AsPt4S6Se5Zr2 [P3m1, #156], middle dopant pair / GFN1-xTB (tight binding) (remark: doubtful: it includes the strain energy of another functional's geometry) / pair interaction energy (negative = attractive) 0.445 eV
K5AuP2 [P63/mmc] / r²SCAN+D3(BJ) / theoretical width of the largest electronic gap close to EF 0.919 eV / theoretical HOMO-LUMO gap 0.919 eV
Sc2InAl2N5 [Imm2], neutral N vacancy (next to 4 Al and 2 Sc), 50-atom cell / HSE / theoretical HOMO-LUMO gap 0.000 eV
Cd3Hg2Se5 [Cm, #8], antimony atom occupying a selenium lattice site (site 3 of 5), 1 out of 15 / r²SCAN+D3(BJ)-ATM / substitution energy E_sub 2.2 eV
Mg4RbSb3 [R-3m, #166], neutral rubidium self-interstitial, periodic cell with 32 atoms / DSH (remark: doubtful) / net spin magnetisation per cell 1 μ_B
GaIr4TiZn2 [P4/mmm, #123], neutral titanium-on-iridium antisite, 32-site supercell, all Δμ = 0 relative to the elemental phases / r²SCAN / defect formation enthalpy ΔHf 0.7 eV
ScZr4Ni5Sn5 [R3m], neutral Sn vacancy (site 3 of 5), 45-atom cell, from the pure elements / r²SCAN / defect formation enthalpy ΔHf 4.8 eV
Ge3Pd2 [Pnma, #62], (001)-oriented surface, 12.6 Å thin film / optB88-vdW / DOS near EF (about ±0.2 eV) 0.340 states/eV per atom